Q: What does r2SCAN give for a N atom occupying a S lattice site in ScKS2 (R-3m) (with 3.12% nitrogen)?
A: The calculated max. energy gap near EF is 2.171 eV and the calculated E_LUMO − E_HOMO is 0.000 eV.

Task: estimate the r2SCAN result for a Se atom occupying an Ag lattice site in chalcopyrite silver gallium ditelluride (substitution level 1/8) (remark: doubtful: a label or description may not fit the structure that was computed).
Answer: average distance from the dopant site to its 4 nearest neighbors 2.970 angstrom

Q: What does r2SCAN give for the (11-20) surface of ScPt4Al3 (R-3m) (10.7 Å film)?
A: The E_surf is 1.58 J/m².

Q: What does HSE06 give for CoTcCl6 (P-31m)?
A: The calculated max. energy gap near EF is 2.622 eV, the calculated E_LUMO − E_HOMO is 2.622 eV and the maximum local spin moment is 2.625 μ_B.